crystal & case & method & result \\
\hline
the first intermediate in the aqueous cleavage of the Sn-O bond of Sn(OH)3-OZn(OH)(H2O)2 (a cluster model of an oxide of In, Ga, Zn or Sn, such as IGZO or ITO) by HF with H3O⁺ & 3 further explicit waters, etchant at 1 mol/L, its parts already together, a path on which the metal first binds the new group; at this point: with the bond whole and a new group other than water on the metal & ωB97M-V/SMD//B3LYP-D4 & Sn-O Wiberg bond order (bond to the leaving group) 0.50 \\
the first transition state in the aqueous cleavage of the Sn-O bond of Sn(OH)3-OGa(OH)2(H2O) (a cluster model of an oxide of In, Ga, Zn or Sn, such as IGZO or ITO) by HF2⁻ & 3 further explicit waters, etchant at 1 mol/L, a path on which the metal first binds the new group; at this point: Sn-F forms and H transfer & ωB97M-V/SMD//B3LYP-D4 & Sn-O Wiberg bond order (bond to the leaving group) 0.38; intrinsic atomic orbital (IAO) charge on the Sn center 1.95 e; leaving-oxygen IAO charge -0.85 e; WBI(Sn–F, forming) 0.05 \\